Simulation summary

a fit to the RPA's screening (on r2SCAN's bands) predicts that AgNbO3 (C2/m) has an inverse range of the screening of 1.28 Å⁻¹.
a fit to the RPA's screening (on r2SCAN's bands) gives Ag2CdSiSe4 (I-42m, #121) an inverse range of the screening of 1.21 Å⁻¹.
a fit to the RPA's screening (on r2SCAN's bands) gives Rb2In2B2P4O16(OH)2 (P-1) an inverse range of the screening of 1.41 Å⁻¹.
a fit to the RPA's screening (on r2SCAN's bands) predicts that LaCO (C2/m, #12) has an inverse range of the screening of 1.37 Å⁻¹.